Computed values

* BaReF6 (space group R-3m), (11-20) surface, 7.5 Å film: r2SCAN E_vac − E_VBM 6.11 eV
* Al₆Ti (space group C2/m): LDA calculated bandgap energy 0.00 eV
* ordered Cd₀.₈₇₅Zn₀.₁₂₅S₀.₇₅Se₀.₂₅ (space group P3m1), neutral vacant Se site (next to 4 Cd), 48-atom simulation cell, with respect to the elemental phases: rev-vdW-DF2 (remark: doubtful: it includes the strain energy of another functional's geometry) formation enthalpy 1.91 eV
* BaPdAgSb2 (space group P4/nmm), neutral Sb-on-Ag antisite, 30-atom cell: r2SCAN+SOC density of electronic states g(E) within roughly 0.4 eV on either side of the Fermi level 0.360 states/eV per atom
* W₂B₃(100) (space group Imm2), 9.1 Å thick layer: HSE06 electron work function 5.14 eV
* In₄CuNi, film with its surfaces parallel to the (101) planes, ~7 Å thick ({111} of the parent cubic lattice): HISS density of electronic states g(E) within roughly 0.2 eV on either side of the Fermi level 0.407 states/eV per atom
* CaSr₅ (space group P6̄2m): PBEsol mass per unit volume 2.635 g/cm3, average nearest-neighbor distance ⟨dNN⟩ 4.100 angstrom, lattice parameter a 7.152 angstrom, c lattice constant 6.804 angstrom, average distance from Sr to its 12 nearest neighbors 4.144 angstrom
* Ga3AlPAs3 (space group Pc): HSE06 calculated largest energy gap near the Fermi level 0.396 eV, calculated energy gap between occupied and unoccupied states 0.396 eV